Simulation summary

r2SCAN with HSE06 band edges gives the Tl/GaAs(100) contact (remark: this method failed a lab check: a barrier's change between two contacts on one III–V crystal; this method failed a lab check: a barrier's change between two nitrides or other such compounds on Si or Ge) an electron barrier of 0.82 eV and a hole barrier of 0.40 eV.
r2SCAN+rVV10 with HSE06 band edges gives Sb(0001) on a KCl(001) (rock salt structure) substrate an electron barrier of 3.41 eV.
r2SCAN with HSE06 band edges gives the AuSn/GaN(0001) contact (remark: this method failed its lab check) an electron barrier of 0.97 eV and a hole barrier of 2.18 eV.
r2SCAN+rVV10 with HSE06 band edges predicts that orthorhombic Pd2B(010) deposited on anti-K2NiF4-type Ca4Bi2O(001) (remark: this method failed a lab check: a barrier's change between two metals on one substrate) has an electron barrier of 1.41 eV and a hole barrier of -0.48 eV.
r2SCAN+rVV10 with HSE06 band edges predicts that tetragonal TiAl3(112) deposited on tetragonal CuAlS2(110) (remark: this method failed a lab check: a barrier's change between two metals on one substrate) has an electron barrier of 1.41 eV and a hole barrier of 1.73 eV.
r2SCAN+rVV10 with HSE06 band edges gives orthorhombic Ru4Si3(001) deposited on rhombohedral B6As(01-12) (remark: this method failed a lab check: a barrier's change between two metals on one substrate) an electron barrier of 1.36 eV and a hole barrier of 2.03 eV.
r2SCAN+rVV10 with HSE06 band edges predicts that In(101) on a K-terminated KMgF3(001) (cubic perovskite structure) substrate has an electron barrier of 4.28 eV.
r2SCAN with HSE06 band edges gives the ScSe/GaN(10-10) contact (remark: this method failed its lab check) an electron barrier of 0.78 eV and a hole barrier of 2.38 eV.
r2SCAN with HSE06 band edges gives the Hf3Si2/Si(111) contact, with Er segregated at the interface (remark: this method failed its lab check; 4f levels left out) an electron barrier of 0.40 eV and a hole barrier of 0.72 eV.
r2SCAN with HSE06 band edges predicts that the NiSb/3C-SiC(110) contact (remark: this method failed its lab check) has an electron barrier of 0.74 eV and a hole barrier of 1.48 eV.
r2SCAN+rVV10 with HSE06 band edges gives the TiS2–PtS2 monolayer interface (remark: this method failed a lab check: a barrier's change between two contacts, against spectra) an electron barrier of 1.522 eV and a hole barrier of 1.128 eV.
r2SCAN with hybrid band edges gives the a-Al0.5Hf0.5O1.5N0.17/GaP insulator-semiconductor interface (remark: a learned potential made the glass; this method failed its lab check) an electron barrier of 1.646 eV and a hole barrier of 1.864 eV.
r2SCAN+rVV10 with HSE06 band edges predicts that NiAl(110) on an AlF3(11−20) (rhombohedral trifluoride structure) substrate has an electron barrier of 2.50 eV.
r2SCAN with HSE06 band edges predicts that the Ir2Si/Si(100) contact, with B segregated at the interface (remark: this method failed its lab check) has an electron barrier of 0.80 eV and a hole barrier of 0.32 eV.
r2SCAN+rVV10 with HSE06 band edges predicts that the Au(100)–GeS monolayer interface (remark: this method failed a lab check: a barrier's change between two contacts, against spectra) has an electron barrier of 1.077 eV and a hole barrier of 1.323 eV.
r2SCAN+rVV10 with HSE06 band edges gives orthorhombic Pd2B(101) deposited on tetragonal RbAgO(101) (remark: this method failed a lab check: a barrier's change between two metals on one substrate) an electron barrier of 1.58 eV and a hole barrier of 1.30 eV.
r2SCAN with hybrid band edges predicts that the a-Zn0.9Ge0.1O1.1/GaN insulator-semiconductor interface (remark: a learned potential made the glass; this method failed a lab check: barrier for electrons) has an electron barrier of -0.249 eV.
r2SCAN+rVV10 with HSE06 band edges predicts that α-Ta(110) deposited on orthorhombic P(010) (remark: this method failed a lab check: a barrier's change between two metals on one substrate) has an electron barrier of -0.05 eV and a hole barrier of 0.44 eV.
r2SCAN+rVV10 with HSE06 band edges predicts that Hf(0001) on ZnGa2O4(001) (spinel structure) (remark: the interface didn't stay intact) has an electron barrier of 0.25 eV.
r2SCAN with HSE06 band edges gives the TiAl/Ge(100) contact (remark: this method failed its lab check) an electron barrier of 0.43 eV and a hole barrier of 0.22 eV.
r2SCAN with HSE06 band edges predicts that the RuGa/Si(110) contact (remark: this method failed its lab check) has an electron barrier of 0.66 eV and a hole barrier of 0.46 eV.
r2SCAN with HSE06 band edges gives the Hf5Si3/Si(100) contact, with N segregated at the interface (remark: this method failed its lab check) an electron barrier of 0.22 eV and a hole barrier of 0.90 eV.
r2SCAN+rVV10 with HSE06 band edges gives Fe2P-type Pd2Si(10-10) deposited on cubic ZrO2(111) (remark: this method failed a lab check: a barrier's change between two metals on one substrate) an electron barrier of 0.84 eV and a hole barrier of 4.16 eV.
r2SCAN with HSE06 band edges predicts that PtAl2 on InGaP2(001) (remark: this method failed its lab check) has an electron barrier of 0.97 eV and a hole barrier of 0.76 eV.
r2SCAN+rVV10 with HSE06 band edges predicts that Sb(0001) on a CaSnO3(001) (orthorhombic perovskite structure) substrate has an electron barrier of 0.82 eV.
r2SCAN with HSE06 band edges predicts that LaC2 on 4H-SiC(0001) (remark: this method failed its lab check) has an electron barrier of 1.19 eV and a hole barrier of 1.95 eV.
r2SCAN with HSE06 band edges predicts that the YPd3/4H-SiC(000-1) contact (remark: this method failed its lab check) has an electron barrier of 0.75 eV and a hole barrier of 2.38 eV.
r2SCAN with HSE06 band edges predicts that the NiSi2/InAlP2(110) contact (remark: this method failed a lab check: a barrier's change between two contacts on one III–V crystal; this method failed a lab check: a barrier's change between two nitrides or other such compounds on Si or Ge) has an electron barrier of 1.08 eV and a hole barrier of 1.15 eV.
r2SCAN with HSE06 band edges gives the LaSi2/F-terminated diamond(111) contact (remark: this method failed its lab check) an electron barrier of 0.33 eV and a hole barrier of 4.97 eV.
r2SCAN with HSE06 band edges gives the Hf2Si/Si(110) contact, with As segregated at the interface (remark: this method failed its lab check) an electron barrier of 0.29 eV and a hole barrier of 0.83 eV.
r2SCAN with HSE06 band edges predicts that the Ta/diamond(100) contact (remark: this method failed its lab check) has an electron barrier of 4.00 eV and a hole barrier of 1.29 eV. In experiments on Ta on C (diamond), the Schottky barrier for holes is 0.8 eV ((001) face, hydrogen-terminated surface, I-V).
r2SCAN+rVV10 with HSE06 band edges gives cubic Laves phase YPt2(110) deposited on cubic Cu3NbS4(110) (remark: this method failed a lab check: a barrier's change between two metals on one substrate) an electron barrier of 0.79 eV and a hole barrier of 1.79 eV.